First-principles data

PBEsol run on double perovskite PtNiLa2O6, FM state finished: V/N = 12 Å3/atom